DFT results

Calculations on a surface Hf atom (bonded to 6 O; 2.1 Å below the adsorbate-free surface's top heavy atom) beside the adsorbed product of the step O-H* + (O)2Hf(NMe2)2* → (O)3Hf(NMe2)* + HNMe2 (earlier: Hf(NMe2)4 binds at O-H and loses NMe2 as HNMe2, then the grafted group loses NMe2 as HNMe2 to another O-H) on hydroxylated (-111) surface of monoclinic HfO2 with 2.3 terminal and 2.3 bridging OH groups per nm² (surface coverage 0.76 nm⁻²) with PBEsol ΔSCF on r²SCAN+rVV10 geometries (remark: its lab check passed, but had no case like this; its calibration, in a metal, may not carry over; the product may have lower forms; less sure for a transition metal in a compound) yield a Hf 4f7/2 binding energy (referenced to the vacuum level of the adsorbate-free surface, calibrated to one measured line) of 20.94 eV.